Pd2CuGa [Fm-3m]
functional: r²SCAN
permittivity at 633 nm (ε1): -6.8
permittivity at 633 nm (ε2): 11

Ca$_4$HfN$_8$Nb$_3$ [No. 166]
functional: r²SCAN
permittivity at 633 nm (ε1): 4.8
permittivity at 633 nm (ε2): 0.96

TiCuZn [P-6m2]
functional: r²SCAN
permittivity at 633 nm (ε1): -11
permittivity at 633 nm (ε2): 21

ZrPtSb [Pnma]
functional: r²SCAN
permittivity at 633 nm (ε1): 5.0
permittivity at 633 nm (ε2): 21

BaAu4Si2 [Cmmm]
functional: r²SCAN
permittivity at 633 nm (ε1): 1.0
permittivity at 633 nm (ε2): 17

Mo$_6$Se$_8$Sr [No. 148]
functional: r²SCAN
permittivity at 633 nm (ε1): 14
permittivity at 633 nm (ε2): 5.1

ordered Zr$_{1.5}$Ti$_{0.5}$Pd [No. 99]
functional: r²SCAN
permittivity at 633 nm (ε1): -7.8
permittivity at 633 nm (ε2): 30

AgAsSe [No. 4]
functional: r²SCAN
permittivity at 633 nm (ε1): 15
permittivity at 633 nm (ε2): 6.7